Simulation summary

Within rSCAN, Heusler TiFe2Sn (space group Fm-3m) (-0.8% biaxial strain in the (001) plane) is found to have an E(ε) − E(0) of 2.134 meV/atom and a mean in-plane stress σ_∥ (positive = tensile) of -3.382 GPa.
vacancy-ordered double perovskite K2SnBr6 (space group Fm-3m, cubic) (-1% biaxial strain in the (110) plane) was studied in PBE, where its E(ε) − E(0) equals 0.433 meV/atom and its mean in-plane stress σ_∥ (positive = tensile) equals -0.200 GPa.
Within HSE06, ordered Na0.5Li0.5CrF4 (space group Immm, orthorhombic) (+2.4% biaxial strain in the (100) plane) (remark: doubtful: it includes the strain energy of another functional's geometry) is found to have an E(ε) − E(0) of 2.692 meV/atom.
the Zn-In compound ZnIn5 (space group R32, rhombohedral) (+0.5% biaxial strain in the (0001) plane) was studied in MACE-MPA-0 (machine-learned potential), where its E(ε) − E(0) equals 0.114 meV/atom and its mean in-plane stress σ_∥ (positive = tensile) equals 0.150 GPa.
Within PET-OMAD-S+D3(BJ) (machine-learned potential), Ga4TeSe2S (space group R3m) (+3% biaxial strain in the (0001) plane) is found to have an E(ε) − E(0) of 13.57 meV/atom and a mean in-plane stress σ_∥ (positive = tensile) of 2.947 GPa.
Within PBE, a sheet of BiSbTe3 (+4.5% biaxial strain in its plane) is found to have an E(ε) − E(0) of 29.13 meV/atom and a mean in-plane stress (σ_xx + σ_yy)/2 (negative in compression) of 2.710 N/m.
Within PET-OMAD-S (machine-learned potential), Si3Sb4 (space group P6_3/m, hexagonal) (-3% uniaxial strain along [1-100]) is found to have an E(ε) − E(0) of 2.166 meV/atom and a uniaxial stress (+ tensile, − compressive) of -0.773 GPa.
Within r2SCAN, CoNi3Ge2Si2 (space group Pmm2, orthorhombic) (-1.2% uniaxial strain along [010]) (remark: doubtful: the k-mesh, or the interpolation on it, may be too coarse) is found to have an E(ε) − E(0) of 0.143 meV/atom.
Within MACE-MPA-0 (machine-learned potential), Cd2MnSeTe2 (space group Imm2) (-1% biaxial strain in the (001) plane) is found to have an E(ε) − E(0) of 0.828 meV/atom and a mean in-plane stress σ_∥ (positive = tensile) of -0.403 GPa.
Within PET-OMat-S+D3(BJ) (machine-learned potential), Sn5MgO6 (space group P4mm) (-0.8% biaxial strain in the (001) plane) is found to have an E(ε) − E(0) of 1.116 meV/atom and a mean in-plane stress σ_∥ (positive = tensile) of -1.333 GPa.
tetragonal BaO2 (space group I4/mmm) (+1.6% biaxial strain in the (100) plane, other dimensions held) was studied in PBE, where its E(ε) − E(0) equals 3.968 meV/atom and its mean in-plane stress σ_∥ (positive = tensile) equals 2.168 GPa.
CdSb-type ZnSb (+1% uniaxial strain along [100]) was studied in MACE-MPA-0+D3(BJ) (machine-learned potential), where its E(ε) − E(0) equals 0.400 meV/atom and its uniaxial stress (+ tensile, − compressive) equals 0.530 GPa.
Within MACE-MPA-0 (machine-learned potential), Hf4Zr2C3N3 (space group Cm, monoclinic) (+2.4% biaxial strain in the (010) plane, other dimensions held) is found to have an E(ε) − E(0) of 26.20 meV/atom and a mean in-plane stress σ_∥ (positive = tensile) of 13.31 GPa.
alpha-cristobalite SiO2 (+2.4% biaxial strain in the (001) plane) was studied in non-SCC DFTB (tight binding), where its E(ε) − E(0) equals 3.369 meV/atom and its mean in-plane stress σ_∥ (positive = tensile) equals 1.611 GPa.
Within PBE, the cesium lead chloride Cs4PbCl6 (space group R-3c, rhombohedral) (-0.8% biaxial strain in the (11-20) plane) is found to have an E(ε) − E(0) of 0.575 meV/atom and a mean in-plane stress σ_∥ (positive = tensile) of -0.185 GPa.
the Ca-Y compound CaY (space group Pm-3m, cubic) (-1% uniaxial strain along [110]) was studied in PET-MAD-S 1.6 (machine-learned potential), where its E(ε) − E(0) equals 0.318 meV/atom and its uniaxial stress (+ tensile, − compressive) equals -0.251 GPa.
antiperovskite Ti3AlN (-3% uniaxial strain along [110]) was studied in PBE, where its E(ε) − E(0) equals 5.115 meV/atom and its uniaxial stress (+ tensile, − compressive) equals -4.693 GPa.
Within rigid-ion Morse (force field), TiSiO4 (space group P2, monoclinic) (+3% biaxial strain in the (100) plane) is found to have an E(ε) − E(0) of 5.027 meV/atom and a mean in-plane stress σ_∥ (positive = tensile) of 1.710 GPa.
Within RPBE, Li7SbO6 (space group R3, rhombohedral) (+2.4% shear strain between [1-100] and [11-20]) is found to have an E(ε) − E(0) of 0.969 meV/atom and a shear stress τ of 1.086 GPa.
ordered In0.5Ga0.5N (space group P3m1, trigonal) (+1% uniaxial strain along [0001], other dimensions held) was studied in PET-OMAD-S (machine-learned potential), where its E(ε) − E(0) equals 1.245 meV/atom and its uniaxial stress (+ tensile, − compressive) equals 2.964 GPa.
ordered PtPdGe0.5Si1.5 (space group Pm, monoclinic) (-3% biaxial strain in the (001) plane) was studied in LDA (remark: doubtful), where its E(ε) − E(0) equals 21.55 meV/atom.
Within GFN1-xTB (tight binding), Ti3CN2 (space group P-3m1, trigonal) (+1% biaxial strain in the (0001) plane) is found to have an E(ε) − E(0) of 2.660 meV/atom and a mean in-plane stress σ_∥ (positive = tensile) of 4.236 GPa.
Within MACE-MPA-0 (machine-learned potential), the magnesium cadmium zinc oxide MgCdZn4O6 (space group P2/m, monoclinic) (+1.6% biaxial strain in the (001) plane) is found to have an E(ε) − E(0) of 4.562 meV/atom and a mean in-plane stress σ_∥ (positive = tensile) of 4.143 GPa.
the cesium aluminum oxide CsAlO2 (space group Fd-3m, cubic) (+1% biaxial strain in the (001) plane) was studied in PET-OMat-S (machine-learned potential), where its E(ε) − E(0) equals 1.102 meV/atom and its mean in-plane stress σ_∥ (positive = tensile) equals 1.036 GPa.